First-principles data

According to PBEsol, the band of the symmetric C-H stretch of CH3 bonded to Si (3 modes per cell) at the reacting site before the step O-SiMe3* + MoO2Cl2 → O-MoO2Cl* + SiMe3Cl (earlier: SiMe3(NMe2) binds at O-H and loses NMe2 as HNMe2) on hydroxylated (101) face of α-cristobalite SiO2 with 4.9 OH nm⁻² present as single silanols (1.6 nm² supercell) (remark: not checked against measurements; rough, from few k-points) has an IR band intensity per simulation cell (sum over both field directions parallel to the surface) of 6.9 km/mol.